Calculated properties

Task: estimate the PBEsol result for trigonal U$_2$N$_2$S (P$\bar{3}$m1, no. 164).
Answer: lowest zone-centre optic mode frequency (negative when imaginary) 108.0 cm-1

Task: estimate the PET-OMat-S (machine-learned potential) result for tetragonal Ga$_3$Co$_4$Nb (I4/mmm, no. 139).
Answer: lowest zone-centre optic mode frequency (negative when imaginary) 132.8 cm-1

Task: estimate the MACE-MPA-0 (machine-learned potential) result for Pt2PdNiSi4 (Pm).
Answer: lowest zone-centre optic mode frequency (negative when imaginary) 62.67 cm-1

Q: What does PET-MAD-S 1.6 (machine-learned potential) give for orthorhombic Al$_3$Au$_3$Zr$_2$Sc (Amm2, no. 38)?
A: The lowest zone-centre optic mode frequency (negative when imaginary) is 81.08 cm-1.

Q: What does PBEsol give for orthorhombic PtRh$_5$TaTi (Pmm2, no. 25)?
A: The lowest zone-centre optic mode frequency (negative when imaginary) is 117.4 cm-1.

Task: estimate the EAM (force field) result for tetragonal CuCoTa$_2$ (I4/mmm, no. 139).
Answer: lowest zone-centre optic mode frequency (negative when imaginary) 93.21 cm-1

Q: What does SevenNet-0 (machine-learned potential) give for orthorhombic FeIrSr (Imma, no. 74)?
A: The lowest zone-centre optic mode frequency (negative when imaginary) is -84.40 cm-1.

Q: What does PET-MAD-S 1.6+D3(BJ) (machine-learned potential) give for monoclinic BaAs$_2$Cl$_8$ (C2/m, no. 12)?
A: The lowest zone-centre optic mode frequency (negative when imaginary) is -47.77 cm-1.

Task: estimate the PET-OMAD-S (machine-learned potential) result for rhombohedral ScInK$_2$I$_6$ (R3, no. 146).
Answer: lowest zone-centre optic mode frequency (negative when imaginary) 16.49 cm-1

Task: estimate the PBEsol result for tetragonal ZnHg$_2$PbTe$_4$ (I$\bar{4}$, no. 82).
Answer: lowest zone-centre optic mode frequency (negative when imaginary) 15.76 cm-1

Q: What does PET-OMat-S (machine-learned potential) give for tetragonal Ru$_2$NbTi$_3$ (P4/mmm, no. 123)?
A: The lowest zone-centre optic mode frequency (negative when imaginary) is 106.1 cm-1.

Task: estimate the PBEsol result for AgInCdSiSe4 (I-4).
Answer: lowest zone-centre optic mode frequency (negative when imaginary) 14.91 cm-1

Q: What does PET-OMat-S (machine-learned potential) give for monoclinic ZnGa$_2$Ni$_6$ (C2/m, no. 12)?
A: The lowest zone-centre optic mode frequency (negative when imaginary) is -69.32 cm-1.

Task: estimate the PET-OMat-S (machine-learned potential) result for VGaGe (P3112).
Answer: lowest zone-centre optic mode frequency (negative when imaginary) 88.08 cm-1

Q: What does MACE-MPA-0 (machine-learned potential) give for monoclinic Al$_3$AsS$_3$ (Cm, no. 8)?
A: The lowest zone-centre optic mode frequency (negative when imaginary) is 78.00 cm-1.

Q: What does PBEsol give for trigonal GeSi$_5$ (P$\bar{3}$m1, no. 164)?
A: The lowest zone-centre optic mode frequency (negative when imaginary) is 54.19 cm-1.

Task: estimate the PBEsol result for rhombohedral In$_2$Sc$_2$C (R$\bar{3}$m, no. 166).
Answer: lowest zone-centre optic mode frequency (negative when imaginary) 40.07 cm-1

Q: What does PET-OMat-S (machine-learned potential) give for tetragonal BiTi$_2$LaO$_6$ (I4mm, no. 107)?
A: The lowest zone-centre optic mode frequency (negative when imaginary) is -50.11 cm-1.

Task: estimate the PBEsol result for hexagonal CdMn$_3$Ge$_2$ (P6/mmm, no. 191).
Answer: lowest zone-centre optic mode frequency (negative when imaginary) 34.83 cm-1

Task: estimate the PBEsol result for rhombohedral BaSiF$_6$ (R$\bar{3}$, no. 148).
Answer: lowest zone-centre optic mode frequency (negative when imaginary) 80.27 cm-1, E$_{onset}$ (α = 10 μm⁻¹) 8.576 eV, R at 589 nm 4.029 %, n at 589 nm 1.502, extinction coefficient k at 589 nm 0.000 and n at 193 nm 1.616

Task: estimate the WC result for cubic InCd$_3$ (Pm$\bar{3}$m, no. 221) (+0.8% biaxial strain parallel to (001)).
Answer: lowest zone-centre optic mode frequency (negative when imaginary) 66.98 cm-1

Task: estimate the rVV10 result for VSn2S6 (C2/m).
Answer: lowest zone-centre optic mode frequency (negative when imaginary) -91.38 cm-1

In the lab, unstrained SiO2 (amorphous, fused quartz) shows a refractive index of 1.46 (visible). In the lab, unstrained SiO2 (phase not stated) shows an electronic permittivity of 2.3 (square of refractive index).
Task: estimate the PBEsol result for tetragonal SiO$_2$ (I4$_1$/amd, no. 141) (-0.5% strain applied along the [100] axis).
Answer: lowest zone-centre optic mode frequency (negative when imaginary) -34.77 cm-1, average high-frequency dielectric constant 1.890 and n$_{avg}$ (long-wavelength limit, mean over directions) 1.375

Task: estimate the vdW-DF2 result for YSc2SnC (P4/mmm).
Answer: lowest zone-centre optic mode frequency (negative when imaginary) 84.56 cm-1

Q: What does rVV10 give for tetragonal PbAgSeBr (P4/nmm, no. 129)?
A: The lowest zone-centre optic mode frequency (negative when imaginary) is -71.53 cm-1.

Task: estimate the rev-vdW-DF2 result for TiNAt (Pmmn).
Answer: lowest zone-centre optic mode frequency (negative when imaginary) 39.40 cm-1

Q: What does rigid-ion Morse (force field) give for tetragonal ordered Ba$_{0.25}$Sr$_{0.75}$ZrO$_3$ (P$\bar{4}$2m, no. 111)?
A: The lowest zone-centre optic mode frequency (negative when imaginary) is -36.19 cm-1.

Q: What does PET-MAD-S 1.6 (machine-learned potential) give for orthorhombic Ru$_3$TaTi$_2$ (Cmmm, no. 65)?
A: The lowest zone-centre optic mode frequency (negative when imaginary) is 101.3 cm-1.

Q: What does PBEsol give for orthorhombic ordered MnS$_{0.5}$Te$_{0.5}$ (Pmc2$_1$, no. 26)?
A: The lowest zone-centre optic mode frequency (negative when imaginary) is 36.67 cm-1.

Q: What does PBEsol give for monoclinic SnLiCl$_3$ (Pm, no. 6)?
A: The lowest zone-centre optic mode frequency (negative when imaginary) is 36.75 cm-1, the average high-frequency dielectric constant is 3.487 and the n$_{avg}$ (long-wavelength limit, mean over directions) is 1.867.

Q: What does PBEsol give for tetragonal Sn$_5$NiU (P4/mmm, no. 123)?
A: The lowest zone-centre optic mode frequency (negative when imaginary) is 53.25 cm-1.

Task: estimate the MACE-MPA-0 (machine-learned potential) result for orthorhombic Zr$_4$Sr$_4$O$_{11}$ (Amm2, no. 38).
Answer: lowest zone-centre optic mode frequency (negative when imaginary) -50.59 cm-1